Simulation summary

compound	system	functional	remark	result
Ga dangling-bond site backed by three N and substituted with Si, near the interface of Si<sub>3</sub>N<sub>4</sub> on the polar orientations of GaN	at a depth of 0.6 Å in GaN, measured from interface 1 between its Ga face (0001) and Si<sub>3</sub>N<sub>4</sub>	HISS	one site in one model; the same calculation in HSE06 missed its lab check	thermodynamic charge-state transition energy (+2/+1) from the valence band top of GaN 2.05 eV; thermodynamic charge-state transition energy (+1/0) from the valence band top of GaN 2.82 eV
interstitial O near the SiO<sub>2</sub>/GaN interfaces on both polar faces	0.8 Å into the amorphous SiO2 from interface 1, the Ga face, (0001), of GaN against SiO2, bonded to 2 Ga + 1 Si at charge +1, bonded to 1 Ga + 1 Si at charge -2	r²SCAN	one site in one model; one charge is only metastable; the defect moves or rebonds away from this site; the same calculation in HSE06 missed its lab check	thermodynamic charge-state transition energy (+1/0) from the valence band top of GaN -0.07 eV
Ga vacancy near the interface of coherently strained Al<sub>0.25</sub>Ga<sub>0.75</sub>N on GaN(0001)	3.5 Å into the Al<sub>0.25</sub>Ga<sub>0.75</sub>N from interface 2, the N-face (000-1) of GaN against Al<sub>0.25</sub>Ga<sub>0.75</sub>N, site bonded to 4 N	TASK	one site in one model; a metastable level in HSE06; the defect moves or rebonds away from this site; includes a wider rearrangement of the stack; the same calculation in HSE06 missed its lab check	thermodynamic charge-state transition energy (+3/+2) from the valence band top of GaN 0.43 eV
an N vacancy near the interface of Al2SiO5 on GaN(0001)	0.8 Å into the GaN from interface 2, the N face, (000-1), of GaN against Al2SiO5, at a site bonded to 3 Ga + 1 Si	r²SCAN	one site in one model; one charge is only metastable; includes a wider rearrangement of the stack; the same calculation in HSE06 missed its lab check	thermodynamic charge-state transition energy (+1/0) from the valence band top of GaN 2.80 eV; thermodynamic charge-state transition energy (+1/-1) from the valence band top of GaN 2.77 eV; thermodynamic charge-state transition energy (0/-1) from the valence band top of GaN 2.73 eV
Ga vacancy near the interface of coherently strained Al<sub>0.5</sub>Ga<sub>0.5</sub>N on GaN(0001)	3.5 Å into the Al<sub>0.5</sub>Ga<sub>0.5</sub>N from interface 2, the N-face (000-1) of GaN against Al<sub>0.5</sub>Ga<sub>0.5</sub>N, site bonded to 4 N	HSE	one site in one model; this method missed its lab check	thermodynamic charge-state transition energy (0/-1) from the valence band top of GaN 1.23 eV; (0/-1) charge transition level below the CBM of GaN 1.98 eV; thermodynamic charge-state transition energy (0/-1) from the valence band top of Al<sub>0.5</sub>Ga<sub>0.5</sub>N 1.65 eV; (0/-1) charge transition level below the CBM of Al<sub>0.5</sub>Ga<sub>0.5</sub>N 2.50 eV; thermodynamic charge-state transition energy (-1/-2) from the valence band top of GaN 1.66 eV; (-1/-2) charge transition level below the CBM of GaN 1.55 eV
an O vacancy near the interface of Al2O3 on GaN(0001)	1.1 Å into the amorphous Al2O3 from interface 1, the Ga face, (0001), of GaN against Al2O3	TASK	one site in one model; a metastable level in HSE06; includes a wider rearrangement of the stack; the same calculation in HSE06 missed its lab check	thermodynamic charge-state transition energy (+1/0) from the valence band top of GaN 1.58 eV
Ga dangling bond (backed by three N) with added NH2 near the interface of HfO2 on GaN(0001)	at a depth of 0.7 Å in GaN, measured from interface 1 between its Ga face (0001) and HfO<sub>2</sub>	TASK	one site in one model; a metastable level in HSE06; a lower structure may be missing; the passivant also bonds to other atoms; its depth differs with its charge; the same calculation in HSE06 missed its lab check	thermodynamic charge-state transition energy (+2/+1) from the valence band top of GaN 0.41 eV